Simulation summary

r2SCAN+rVV10 gives Bi4Ba8OF2 (space group I4/mmm, #139) a ⟨q_Bader⟩(Ba) of 1.34 e, a ⟨q_Bader⟩(Bi) of -1.86 e, a ⟨q_Bader⟩(O) of -1.48 e and a ⟨q_Bader⟩(F) of -0.89 e.
r²SCAN predicts that Ca2Cu2SbP (space group P-6m2) has a ⟨q_Bader⟩(Ca) of 1.44 e, a ⟨q_Bader⟩(Cu) of -0.20 e, a ⟨q_Bader⟩(Sb) of -1.06 e and a ⟨q_Bader⟩(P) of -1.42 e.
r2SCAN+U predicts that NiCu3O6 (space group Cmmm, #65) has a ⟨q_Bader⟩(Cu) of 1.39 e, a ⟨q_Bader⟩(Ni) of 1.45 e and a ⟨q_Bader⟩(O) of -0.94 e.
r²SCAN gives RuNiGe2 (space group Pmc2_1, #26) a ⟨q_Bader⟩(Ni) of -0.13 e, a ⟨q_Bader⟩(Ru) of -0.29 e and a ⟨q_Bader⟩(Ge) of 0.21 e.
r2SCAN+U gives VScO3 (space group R-3, #148) a ⟨q_Bader⟩(Sc) of 2.08 e, a ⟨q_Bader⟩(V) of 1.96 e and a ⟨q_Bader⟩(O) of -1.35 e.
r²SCAN predicts that Sn4Au3CuCa2 (space group P-4m2, #115) has a ⟨q_Bader⟩(Ca) of 1.46 e, a ⟨q_Bader⟩(Cu) of -0.21 e, a ⟨q_Bader⟩(Au) of -1.14 e and a ⟨q_Bader⟩(Sn) of 0.18 e.
r²SCAN gives SnGaNi4 (space group Pmc2_1, #26) a ⟨q_Bader⟩(Ni) of -0.21 e, a ⟨q_Bader⟩(Ga) of 0.36 e and a ⟨q_Bader⟩(Sn) of 0.46 e.
r²SCAN gives Ba3SrYb2Re2O12 (space group Cm) a ⟨q_Bader⟩(Ba) of 1.58 e, a ⟨q_Bader⟩(Sr) of 1.65 e, a ⟨q_Bader⟩(Yb) of 1.97 e, a ⟨q_Bader⟩(Re) of 2.64 e and a ⟨q_Bader⟩(O) of -1.30 e.